DFT (r2SCAN) predicts that the La₅P₄S(110) surface (I4/mmm, #139) (11.9 Å thick film) has an avg. NN distance rNN of 2.935 Å, a distance between the top and bottom atomic planes of the slab of 9.053 Å and a shortest interatomic distance d_min of 2.866 Å.
hybrid DFT (HSE06) gives the Cd₄HgO₅(001) surface (I4/m, #87) (4.7 Å thick film) (remark: doubtful) a CBM depth below vacuum of 4.83 eV.
HSE06+D3(BJ) gives Hf₄Ni₄Bi₃Sb (Fmm2, #42) (remark: doubtful: the average over energy may be far from the value at the Fermi level itself, and can even change the other way) an electronic DOS in a window of about ±0.4 eV centered on the Fermi energy of 0.444 states/eV per atom.
DFT (r2SCAN) gives Mn₃Ge₂ (R3̄m, #166) (remark: doubtful) a heat of formation of -0.08 eV/atom.